## GaO2Tl [R32]
DD-RSH-CAM with spin-orbit coupling results
theoretical energy by which the lowest direct gap exceeds the band gap with the DD-RSH-CAM functional: 0.22 eV

## WMoTe2Se2 [P-6m2]
DD-RSH-CAM with spin-orbit coupling results
theoretical energy by which the lowest direct gap exceeds the band gap with the DD-RSH-CAM functional: 0.00 eV

## YWN3 [R3c]
DD-RSH-CAM with spin-orbit coupling results
theoretical energy by which the lowest direct gap exceeds the band gap with the DD-RSH-CAM functional: 0.08 eV

## Ba2MoO5 [P2_12_12_1]
DD-RSH-CAM with spin-orbit coupling results
theoretical energy by which the lowest direct gap exceeds the band gap with the DD-RSH-CAM functional: 0.09 eV